DFT results

According to HSE06, the Te_Br defect in NaBrF2 (space group P63/mmc, no. 194) (on 1 of 8 sublattice sites) (remark: doubtful: it includes the strain energy of another functional's geometry) has a ΔE_sub of 0.37 eV. According to r²SCAN, Al2GeTe (space group I-42d, no. 122) has a harmonic average of the effective mass of holes over crystal directions of 0.232 m_e, a GH of 32.97 GPa, an E_VRH of 82.65 GPa, a c11 of 85.58 GPa, a c12 of 40.87 GPa and a c13 of 40.31 GPa. At the optB86b-vdW level, Ta3TiV2C6 (space group P3m1, no. 156) shows a density of states N(E) averaged over approximately EF ± 0.4 eV of 0.415 states/eV per atom. According to r²SCAN, the Mg_Zn defect in RbLiZnO2 (space group C2/m, no. 12) (on 1 of 6 sublattice sites) has a ΔE_sub of -2.12 eV.